First-principles data

formula & symmetry & theory & result \\
\hline
CaLa2Sc & P4/mmm & DFT (r2SCAN) & magnitude of the La quadrupole coupling constant 7.40 MHz; highest ν_NQR(La) 1.59 MHz; EFG Vzz (Sc) 1.65 ×10²¹ V/m²; EFG asymmetry (Sc) 0.00; magnitude of the Sc quadrupole coupling constant 8.76 MHz; highest ν_NQR(Sc) 1.88 MHz \\
LaMnGe3 & P63/mmc & DFT (r2SCAN) & magnitude of the Mn quadrupole coupling constant 11.7 MHz; highest ν_NQR(Mn) 3.50 MHz; EFG Vzz (Ge) -2.14 ×10²¹ V/m²; EFG asymmetry (Ge) 0.95; magnitude of the Ge quadrupole coupling constant 10.1 MHz; highest ν_NQR(Ge) 1.56 MHz \\
Bi2CoSbO8 & Cmmm & r2SCAN+U & magnitude of the Co quadrupole coupling constant 81.3 MHz; highest ν_NQR(Co) 16.0 MHz; EFG Vzz (Sb) -7.31 ×10²¹ V/m²; EFG asymmetry (Sb) 0.29; magnitude of the Sb quadrupole coupling constant 96.0 MHz; highest ν_NQR(Sb) 28.3 MHz \\
IrZn2Ga & P63/mmc & DFT (r2SCAN) & magnitude of the Ga quadrupole coupling constant 72.3 MHz; highest ν_NQR(Ga) 36.2 MHz \\
BaGeP & P21/m & r2SCAN+rVV10 & magnitude of the Ge quadrupole coupling constant 64.2 MHz; highest ν_NQR(Ge) 10.7 MHz; EFG Vzz (P) 5.32 ×10²¹ V/m²; EFG asymmetry (P) 0.85 \\
NaBaAgGeS4 & I-4 & DFT (r2SCAN) & magnitude of the Ge quadrupole coupling constant 6.57 MHz; highest ν_NQR(Ge) 1.10 MHz; EFG Vzz (S) 13.5 ×10²¹ V/m²; EFG asymmetry (S) 0.22; magnitude of the S quadrupole coupling constant 22.7 MHz; highest ν_NQR(S) 11.5 MHz \\
CsSmMnSe3 & Cmcm & r2SCAN+rVV10 & magnitude of the Mn quadrupole coupling constant 27.2 MHz; highest ν_NQR(Mn) 8.08 MHz \\
ordered In0.4Ga0.4Al0.2 & P4/mbm & DFT (r2SCAN) & magnitude of the Ga quadrupole coupling constant 14.9 MHz; highest ν_NQR(Ga) 7.73 MHz; EFG Vzz (Al) 2.33 ×10²¹ V/m²; EFG asymmetry (Al) 0.00; magnitude of the Al quadrupole coupling constant 8.27 MHz; highest ν_NQR(Al) 2.48 MHz \\
Sr2NiGe & R3m & r2SCAN+rVV10 & magnitude of the Ge quadrupole coupling constant 18.7 MHz; highest ν_NQR(Ge) 3.12 MHz \\
NaSb3F10 & P63 & DFT (r2SCAN) & magnitude of the Sb quadrupole coupling constant 474 MHz; highest ν_NQR(Sb) 142 MHz \\
SrBe2MnF8 & C2/m & r2SCAN+U & magnitude of the Be quadrupole coupling constant 0.196 MHz; highest ν_NQR(Be) 0.099 MHz; EFG Vzz (Mn) -4.93 ×10²¹ V/m²; EFG asymmetry (Mn) 0.63; magnitude of the Mn quadrupole coupling constant 39.3 MHz; highest ν_NQR(Mn) 11.0 MHz \\
ScNi2IrB & P4/mmm & DFT (r2SCAN) & magnitude of the Ni quadrupole coupling constant 8.29 MHz; highest ν_NQR(Ni) 4.20 MHz; EFG Vzz (B) -0.49 ×10²¹ V/m²; EFG asymmetry (B) 0.00; magnitude of the B quadrupole coupling constant 0.480 MHz; highest ν_NQR(B) 0.240 MHz \\